First-principles data

* Cs$_2$TlGaF$_6$ in Fm$\bar{3}$m, #225: PET-OMAD-S (machine-learned potential) arithmetic mean of the Voigt and Reuss shear moduli 15.52 GPa, VRH Young's modulus 41.43 GPa, c$_{11}$ 76.34 GPa, c$_{12}$ 24.41 GPa, c$_{44}$ 10.86 GPa, Poisson's ratio from the Hill-averaged bulk and shear moduli 0.335
* trigonal Al4TeSeS2 in P3m1, fixed Ga4TeSeS2 cell: rVV10 arithmetic mean of the Voigt and Reuss shear moduli 19.48 GPa, VRH Young's modulus 49.15 GPa, c$_{11}$ 86.22 GPa, c$_{12}$ 24.76 GPa, c$_{13}$ 15.33 GPa